Computed values

crystal; system; functional; formation energy [eV]
cristobalite-type BPO4; neutral P on the B site (PB), relative to the pure elements, supercell of 30 atoms; MACE-MPA-0 (machine-learned potential); 4.63